First-principles data

When the (20-21) surface of MnAl2Si (P63/mmc) is calculated with r2SCAN, the surface energy is 1.54 J/m^2. We ran r2SCAN on a (10-11)-oriented Ta2AlC MAX phase surface (P63/mmc) and found that its surface energy is 2.52 J/m^2. We ran r2SCAN on a (010)-oriented epsilon-copper(I) antimonide surface and found that its surface energy is 0.43 J/m^2. We ran r2SCAN on a (170)-oriented NdRhIn2 surface (Cmcm) and found that its surface energy is 1.00 J/m^2. When a (041)-oriented TbAgGa2 surface (Cmcm) is calculated with r2SCAN, the surface energy is 1.19 J/m^2. When a (010)-oriented monoclinic aluminum orthoniobate surface (C2/m) is calculated with r2SCAN, the surface energy is 1.05 J/m^2. We ran r2SCAN on a (001)-oriented Fe6AlGe surface (P4/mmm) and found that its surface energy is 2.06 J/m^2. When a (10-14)-oriented manganese metatitanate surface (R3c) is calculated with r2SCAN+U (remark: may be polar), the surface energy is 1.73 J/m^2. We ran r2SCAN on a (0001)-oriented AgAsO3 surface (R-3) and found that its surface energy is 0.54 J/m^2. We ran r2SCAN on a (0001)-oriented Sr3CrN3 surface (P63/m) (without spin polarization) and found that its surface energy is 0.73 J/m^2. We ran r2SCAN+rVV10 on the (010) surface of Hg2P2O7·2H2O (P-1) and found that its surface energy is 0.47 J/m^2. When the (310) surface of PdSe (P42/mbc) is calculated with r2SCAN, the surface energy is 0.76 J/m^2. When a (211)-oriented fluorite-type strontium dichloride surface (Fm-3m) is calculated with r2SCAN, the surface energy is 0.35 J/m^2. When a (100)-oriented MgGa surface (I41/a) is calculated with r2SCAN, the surface energy is 0.64 J/m^2. When a (201)-oriented TiNiPt6 surface (P4/mmm) is calculated with r2SCAN, the surface energy is 1.91 J/m^2. We ran r2SCAN on a (321)-oriented La12Ni6Te surface (Im-3) (without spin polarization) and found that its surface energy is 0.78 J/m^2. When a (01-11)-oriented Pt2In3 surface (P-3m1) is calculated with r2SCAN, the surface energy is 0.87 J/m^2. When a (131)-oriented RaBiO2I surface (Cmcm) is calculated with r2SCAN+rVV10, the surface energy is 0.49 J/m^2. We ran r2SCAN+rVV10 on a (110)-oriented potassium iodide surface (Fm-3m) and found that its surface energy is 0.24 J/m^2. As measured, KI (Fm-3m) has a surface energy of 0.139 J/m² ((001) face, extrapolated to 0 K, cleavage or contact angle). When a (101)-oriented LiBi2Cl7 surface (P-1) is calculated with r2SCAN+rVV10, the surface energy is 0.21 J/m^2. We ran r2SCAN on a (111)-oriented V3Cr2B6 surface (Cmmm) (without spin polarization) and found that its surface energy is 3.01 J/m^2. When the (011) surface of Sr2AuN (Cmcm) is calculated with r2SCAN, the surface energy is 0.61 J/m^2. We ran r2SCAN on a (111)-oriented Fe3Co5 surface (Cmmm) and found that its surface energy is 2.77 J/m^2. When a (111)-oriented Ni2GaAs surface (P21/c) (without spin polarization) is calculated with r2SCAN, the surface energy is 1.18 J/m^2. When a (100)-oriented cubic Laves phase LaOs2 surface is calculated with r2SCAN, the surface energy is 1.58 J/m^2. When a (0001)-oriented PtAgBi2 surface (P-3m1) is calculated with r2SCAN+rVV10, the surface energy is 0.89 J/m^2. When a (151)-oriented FePt5 surface (Cmmm) is calculated with r2SCAN+rVV10, the surface energy is 2.44 J/m^2. When the (001) surface of Mg3Ni3MnO8 (C2/m) is calculated with r2SCAN+U, the surface energy is 1.18 J/m^2. We ran r2SCAN+D4 on the (031) surface of dimorphite (As4S3) (Pnma) and found that its surface energy is 0.15 J/m^2. When a (130)-oriented PZT 20/80 surface (Cmm2) is calculated with r2SCAN+rVV10, the surface energy is 1.18 J/m^2. We ran r2SCAN on a (100)-oriented SrCu2O2 surface (I41/amd) (remark: may be polar) and found that its surface energy is 0.96 J/m^2. We ran r2SCAN+rVV10 on a (310)-oriented SnI2Cl2 surface (C2/c) and found that its surface energy is 0.12 J/m^2.